{"compound": "B2CS", "space_group": "I-42d", "method": "DFT (LDA)", "elastic modulus C13 [GPa]": 114.4, "elastic modulus C33 [GPa]": 498.9, "elastic modulus C44 [GPa]": 260.7, "Voigt-Reuss-Hill Poisson ratio ν_VRH": 0.132, "longitudinal acoustic velocity (polycrystalline average) [km s⁻¹]": 12.93, "vt (polycrystal) [km s⁻¹]": 8.424}
{"compound": "MgLaCuP2", "space_group": "P3m1", "method": "DFT-PBEsol", "elastic modulus C13 [GPa]": 54.75, "elastic modulus C33 [GPa]": 130.8, "elastic modulus C44 [GPa]": 41.36, "Voigt-Reuss-Hill Poisson ratio ν_VRH": 0.270, "longitudinal acoustic velocity (polycrystalline average) [km s⁻¹]": 5.463, "vt (polycrystal) [km s⁻¹]": 3.066}
{"compound": "Sr2MgTe3", "space_group": "P-3m1", "method": "DFT-PBEsol", "elastic modulus C13 [GPa]": 28.02, "elastic modulus C33 [GPa]": 65.72, "elastic modulus C44 [GPa]": 27.51, "Voigt-Reuss-Hill Poisson ratio ν_VRH": 0.270, "longitudinal acoustic velocity (polycrystalline average) [km s⁻¹]": 3.708, "vt (polycrystal) [km s⁻¹]": 2.082}
{"compound": "ZnGeN2", "space_group": "R-3m", "method": "DFT-PBEsol", "elastic modulus C13 [GPa]": 94.37, "elastic modulus C33 [GPa]": 421.1, "elastic modulus C44 [GPa]": 53.49, "Voigt-Reuss-Hill Poisson ratio ν_VRH": 0.298, "longitudinal acoustic velocity (polycrystalline average) [km s⁻¹]": 6.938, "vt (polycrystal) [km s⁻¹]": 3.721}
{"compound": "In2SbTe", "space_group": "P4/mmm", "method": "HISS", "elastic modulus C13 [GPa]": 27.04, "elastic modulus C33 [GPa]": 116.4, "elastic modulus C44 [GPa]": 26.47, "Voigt-Reuss-Hill Poisson ratio ν_VRH": 0.278, "longitudinal acoustic velocity (polycrystalline average) [km s⁻¹]": 3.684, "vt (polycrystal) [km s⁻¹]": 2.043}
{"compound": "Hf3Zn", "space_group": "P4/mmm", "method": "DFT-PBEsol", "elastic modulus C13 [GPa]": 102.1, "elastic modulus C33 [GPa]": 138.1, "elastic modulus C44 [GPa]": 89.91, "direction-averaged Drude plasma frequency [eV]": 4.433, "in-plane Drude plasma frequency [eV]": 4.942, "bare c-axis plasma frequency ωp,c [eV]": 3.178}
{"compound": "MgNbRh2", "space_group": "P4/mmm", "method": "DFT-r2SCAN", "elastic modulus C13 [GPa]": 130.6, "elastic modulus C33 [GPa]": 169.0, "elastic modulus C44 [GPa]": 69.16, "direction-averaged Drude plasma frequency [eV]": 5.160, "in-plane Drude plasma frequency [eV]": 4.483, "bare c-axis plasma frequency ωp,c [eV]": 6.300}
{"compound": "NbNi2", "space_group": "I4/mmm", "method": "DFT-PBEsol", "elastic modulus C13 [GPa]": 152.5, "elastic modulus C33 [GPa]": 397.0, "elastic modulus C44 [GPa]": 79.57, "Voigt-Reuss-Hill Poisson ratio ν_VRH": 0.364}